Crystal & Symmetry & Method & Result \\
\hline
hexagonal ZrMn$_6$GaGe$_5$ & P-6m2, #187 & DFT (r2SCAN) & DOS at the Fermi level 0.23 per eV per atom \\
Y3Pt2Si4 & C2/m & DFT (r2SCAN) & imaginary part of the interband dielectric function at 3 eV 9.3; imaginary part of the interband dielectric function at 5 eV 9.5 \\
Ti6Ni5Ga & P-1 & DFT (r2SCAN) & DOS at the Fermi level 0.74 per eV per atom \\
triclinic C$_{26}$H$_{20}$B$_2$F$_8$N$_8$Pd & P-1, #2 & r2SCAN+rVV10 & Pd 4d PDOS per atom integrated over occupied states 8.6; centre of gravity of the occupied Pd 4d states with respect to the top of the valence band -1.93 eV; B 2p PDOS per atom integrated over occupied states 0.8; centre of gravity of the occupied B 2p states with respect to the top of the valence band -6.19 eV; C 2p PDOS per atom integrated over occupied states 2.8; centre of gravity of the occupied C 2p states with respect to the top of the valence band -4.75 eV \\
Na3MnCr2Te6 & C2/m & r2SCAN+rVV10 & Fermi-level density of states g(E$_F$) in the presence of SOC 0.31 per eV per atom \\
cubic Ce$_3$In & Pm-3m, #221 & DFT (r2SCAN) & DOS at the Fermi level 1.91 per eV per atom \\
hexagonal LaCeH$_2$Cl$_4$ & P-6m2, #187 & r2SCAN+rVV10 & calculated VBM–CBM gap 0.96 eV \\
tetragonal ZrNi$_6$Ga & P4/mmm, #123 & DFT (r2SCAN) & real part ε$_1$ of the complex permittivity for 633 nm light -8.7; imaginary part of the dielectric constant at a wavelength of 633 nm 35 \\
Rb3K3MgI8 & R-3m & r2SCAN+rVV10 & average Bader volume of Rb 29.9 Å^3; average Bader volume of K 23.1 Å^3; average Bader volume of Mg 7.0 Å^3; average Bader volume of I 58.0 Å^3 \\
tetragonal Ba$_2$Pd$_4$Bi$_3$Sb & P-4m2, #115 & r2SCAN+rVV10 & Bi 6p PDOS per atom integrated over occupied states 3.7; occupied Bi 6p band centre relative to E$_F$ -2.89 eV; Sb 5s PDOS per atom integrated over occupied states 1.7; occupied Sb 5s band centre relative to E$_F$ -9.42 eV; Sb 5p PDOS per atom integrated over occupied states 3.7; occupied Sb 5p band centre relative to E$_F$ -3.06 eV \\
HgGa2Se3S & P1 & r2SCAN+rVV10 & 24 component of the elastic stiffness tensor in Voigt notation 2.5 GPa; 25 component of the elastic stiffness tensor in Voigt notation 0.1 GPa; 26 component of the elastic stiffness tensor in Voigt notation 0.3 GPa; 34 component of the elastic stiffness tensor in Voigt notation 2.4 GPa; 35 component of the elastic stiffness tensor in Voigt notation -2.9 GPa; 36 component of the elastic stiffness tensor in Voigt notation -0.1 GPa \\
tetragonal WAlSi & I4mm, #107 & DFT (r2SCAN) & principal component of the electric field gradient at the tungsten site -5.25 ×10²¹ V/m²; W-site field-gradient asymmetry parameter 0.00; principal component of the electric field gradient at the aluminum site -1.94 ×10²¹ V/m²; Al-site field-gradient asymmetry parameter 0.00; magnitude of the Al quadrupole coupling constant 6.89 MHz; highest Al NQR frequency 2.07 MHz \\
rhombohedral Sr$_3$RhO$_6$ & R-3, #148 & hybrid DFT (HSE06) & calculated VBM–CBM gap 1.54 eV \\
C26H18N4 & P-1 & r2SCAN+rVV10 & Bader partial charge averaged over C sites 0.16 e; Bader partial charge averaged over H sites 0.07 e; Bader partial charge averaged over N sites -1.31 e \\
LaNiPdSb2 & P4/nmm & DFT (r2SCAN) & average Bader volume of La 22.5 Å^3; average Bader volume of Ni 15.3 Å^3; average Bader volume of Pd 20.4 Å^3; average Bader volume of Sb 24.5 Å^3 \\
orthorhombic CaAg$_5$Al$_7$ & Imm2, #44 & DFT (r2SCAN) & imaginary part of the interband dielectric function at 0.5 eV 70; imaginary part of the interband dielectric function at 0.75 eV 52; imaginary part of the interband dielectric function at 1 eV 46; imaginary part of the interband dielectric function at 1.25 eV 37; imaginary part of the interband dielectric function at 1.5 eV 36; imaginary part of the interband dielectric function at 2 eV 32 \\
trigonal SnBiSb & P3m1, #156 & r2SCAN+rVV10 & Bi 6p PDOS per atom integrated over occupied states 3.1; occupied Bi 6p band centre relative to E$_F$ -2.91 eV; Sb 5s PDOS per atom integrated over occupied states 1.7; occupied Sb 5s band centre relative to E$_F$ -9.19 eV; Sb 5p PDOS per atom integrated over occupied states 3.2; occupied Sb 5p band centre relative to E$_F$ -3.03 eV \\
monoclinic K$_2$MnBr$_4$Cl$_2$ & C2/m, #12 & r2SCAN+U+rVV10 & magnitude of the Mn quadrupole coupling constant 11.2 MHz; highest Mn NQR frequency 3.36 MHz; principal component of the electric field gradient at the bromine site 40.7 ×10²¹ V/m²; Br-site field-gradient asymmetry parameter 0.07; magnitude of the Br quadrupole coupling constant 304 MHz; highest Br NQR frequency 152 MHz \\
triclinic C$_9$H$_{10}$N$_2$S & P-1, #2 & r2SCAN+rVV10 & average Bader volume of C 9.2 Å^3; average Bader volume of H 6.0 Å^3; average Bader volume of N 12.9 Å^3; average Bader volume of S 31.2 Å^3 \\
trigonal AgCuSnF$_6$ & P-31c, #163 & DFT (r2SCAN) & ρ$_{calc}$ 4.99 g cm⁻³ \\
tetragonal Zr$_2$Zn$_2$In & P4/mbm, #127 & DFT (r2SCAN) & volume-normalized absorption cross section of a small nanosphere in water (400–700 nm) 14 μm²/μm³; volume-normalized absorption cross section of a small nanosphere in water (700–1350 nm) 4.6 μm²/μm³ \\
tetragonal Rh$_2$IrPt & P4/mmm, #123 & DFT (r2SCAN) & formation energy -0.05 eV per atom \\
tetragonal RbCuBr$_3$ & I4/mmm, #139 & r2SCAN+U+rVV10 & solar-weighted absorptance of an optically thick sample 68 %; luminous transmittance T$_{lum}$ for a 10 nm thin film 80 %; hyperbolic bandwidth 0.20 eV; ⟨ε$_2$^inter⟩ (800–2500 nm) 12 \\
NdCuAl3 & I4mm & DFT (r2SCAN) & 11 component of the elastic stiffness tensor in Voigt notation 165 GPa; 12 component of the elastic stiffness tensor in Voigt notation 38.5 GPa; 13 component of the elastic stiffness tensor in Voigt notation 67.7 GPa; 33 component of the elastic stiffness tensor in Voigt notation 139 GPa; 44 component of the elastic stiffness tensor in Voigt notation 70.1 GPa; 66 component of the elastic stiffness tensor in Voigt notation 65.2 GPa \\